ligand-exchange pathway from Zr(CH3)2Cl2 + Al(CH3)3 to Zr(CH3)3Cl + Al(CH3)2Cl in the gas phase by collision-limit rate theory on ωB97M-V//ωB97X-D3(BJ) (remark: not checked against measurements; no saddle was found, and the real rate may be far lower) -> log10 of an upper bound on the rate constant in cm³ molecule⁻¹ s⁻¹ (100 °C, high-pressure limit) -13.8, log10 of an upper bound on the rate constant in cm³ molecule⁻¹ s⁻¹ (200 °C, high-pressure limit) -12.7, log10 of an upper bound on the rate constant in cm³ molecule⁻¹ s⁻¹ (300 °C, high-pressure limit) -12.0, log10 of an upper bound on the rate constant in cm³ molecule⁻¹ s⁻¹ (400 °C, high-pressure limit) -11.5